Simulation summary

RhAl growth by thermal ALD (RhF<sub>6</sub> → Al(CH<sub>3</sub>CH(CH<sub>2</sub>)CH<sub>3</sub>)3) on RhAl(110) with Al/Rh termination, doses: 10 Pa for 2 s then 100 Pa for 10 s, with 5 s purges
functional: a mean-field microkinetic model on rev-vdW-DF2 (worse than guessing on published processes)
remark: this model missed its lab check; saturation is unsure, as dense layers rebuild the surface; no growth of RhAl, with solid C favoured; that may be false, as this functional puts deposition too far uphill; the co-reactant alone keeps depositing its own metal; not yet steady
net Al atom uptake per ALD cycle at 200 °C: 0.0080 atoms/nm²
net Rh atom uptake per ALD cycle at 200 °C: 0.00 atoms/nm²